Computed values

According to r2SCAN+rVV10, a wurtzite-phase Al0.67Sc0.33N (0001) layer between two grounded Ti-terminated TiN (111) contacts (8 cation planes thick, ordered alloy with zigzag chains of the rarer cation, rock-salt TiN strained to fit the film, single domain, with 1/3 N added for each outermost cation at its top interface, polarized toward the top interface) (remark: not checked against measurements; the electrode is strained by up to 5.6%) has an electric field across the film thickness (negative when opposing the polarisation) of 5.6 MV/cm.